Calculated properties

Compound; Symmetry; Method; Result
C5H4Br13Cu5N; P-1; r²SCAN+rVV10; "per-atom electron population of the occupied N(2p) states 3.1; DOS-weighted average of E − E_VBM over occupied N 2p states -7.52 eV; per-atom electron population of the occupied H(1s) states 0.6; DOS-weighted average of E − E_VBM over occupied H 1s states -7.19 eV; per-atom electron population of the occupied Cu(3d) states 9.5; DOS-weighted average of E − E_VBM over occupied Cu 3d states -2.39 eV"
orthorhombic CaRh5Sb2; Immm; DFT (r2SCAN); "per-atom electron population of the occupied Rh(4d) states 8.5; EF-referenced center of mass of the occupied Rh 4d partial DOS -2.30 eV; per-atom electron population of the occupied Sb(5s) states 1.5; EF-referenced center of mass of the occupied Sb 5s partial DOS -10.48 eV; per-atom electron population of the occupied Sb(5p) states 3.3; EF-referenced center of mass of the occupied Sb 5p partial DOS -4.40 eV"
monoclinic CoInTaS3; P2_1/m; DFT (r2SCAN); "per-atom electron population of the occupied S(3p) states 4.6; EF-referenced center of mass of the occupied S 3p partial DOS -4.63 eV"
orthorhombic Y2Ru3Ga4; Fmmm; DFT (r2SCAN); "per-atom electron population of the occupied Y(4d) states 2.1; EF-referenced center of mass of the occupied Y 4d partial DOS -2.48 eV; per-atom electron population of the occupied Ru(4d) states 7.3; EF-referenced center of mass of the occupied Ru 4d partial DOS -2.61 eV; per-atom electron population of the occupied Ga(4s) states 1.1; EF-referenced center of mass of the occupied Ga 4s partial DOS -6.48 eV"